{"compound": "L12 TaCo₃", "system": "uniaxial [111] strain of -3%", "method": "EAM (force field)", "energy relative to the unstrained cell [meV/atom]": 10.36, "uniaxial stress, positive in tension [GPa]": -8.852}